Computed values

Task: estimate the DFT-PBEsol result for RbYIn$_2$I$_6$ (R3).
Answer: ΔH$_f$ -1.21 eV/atom

Task: estimate the SevenNet-l3i5 (machine-learned potential) result for lead incorporated on the silver sublattice (Pb$_\text{Ag}$) (site 2 of 3) in Ag$_5$Cu$_3$ (P4/mmm) (1 of 20 replaced).
Answer: substitution energy 0.48 eV